| crystal | space group | system | theory | remark | result |
|---|---|---|---|---|---|
| AlInZnS$_{4}$ | I$\bar{4}$ | +3% equibiaxial strain in (100), other strain components zero | r2SCAN+D3(BJ)-ATM | - | average high-frequency dielectric constant 4.978; directionally averaged long-wavelength refractive index 2.231 |
| Al$_{3}$BP$_{3}$As | Pmm2 | - | PBEsol | doubtful | average high-frequency dielectric constant 9.809; directionally averaged long-wavelength refractive index 3.132 |
| GaBiAg$_{2}$S$_{4}$ | I$\bar{4}$ | keeping the Ag$_{2}$BiGaSe$_{4}$ lattice | EV93 | - | average high-frequency dielectric constant 6.419; directionally averaged long-wavelength refractive index 2.534; optical anisotropy Δn (n$_{e}$ − n$_{o}$) 0.082 |
| HfSnO4 | I41/amd | - | r2SCAN+D3(BJ)-ATM | - | average high-frequency dielectric constant 4.426; directionally averaged long-wavelength refractive index 2.104; optical anisotropy Δn (n$_{e}$ − n$_{o}$) 0.179 |